Formula & Space group & Case & Functional & Result \\
\hline
α-NbPd$_3$ & - & - & PBEsol+SOC & electronic density of states near the Fermi level (within about 0.2 eV) 0.465 states/eV per atom; average Fermi velocity 4.571 10⁵ m/s \\
anti-CdI2-type disilver monofluoride & - & +2% [1$\bar{1}$00] uniaxial strain, lateral dimensions fixed & r²SCAN & electronic density of states near the Fermi level (within about 0.2 eV) 0.114 states/eV per atom; orientationally averaged unscreened plasma frequency 4.730 eV; direction-averaged ρλ 23.74 10⁻¹⁶ Ω m²; energy relative to the unstrained structure 1.929 meV/atom; uniaxial stress (tension positive) 2.056 GPa \\
rock-salt hafnium(IV) carbide & - & - & MS2 & electronic density of states near the Fermi level (within about 0.2 eV) 0.132 states/eV per atom \\
Nb$_2$CAs MAX phase & - & - & LDA & electronic density of states near the Fermi level (within about 0.2 eV) 0.362 states/eV per atom \\
YSi2 & P6/mmm & - & GGA-PBEsol & electronic density of states near the Fermi level (within about 0.2 eV) 0.619 states/eV per atom; average Fermi velocity 6.532 10⁵ m/s \\
ZrVB$_2$ & P4/mmm & lattice parameters set to ZrVC$_2$ values & r²SCAN & electronic density of states near the Fermi level (within about 0.2 eV) 0.324 states/eV per atom; average Fermi velocity 7.108 10⁵ m/s \\
ScAg$_2$Al & Fm$\bar{3}$m & - & r²SCAN & electronic density of states near the Fermi level (within about 0.2 eV) 0.373 states/eV per atom; average Fermi velocity 6.369 10⁵ m/s \\
Nb & Im-3m & at 1.5 GPa & GGA-PBE & electronic density of states near the Fermi level (within about 0.2 eV) 1.536 states/eV per atom; average Fermi velocity 5.553 10⁵ m/s \\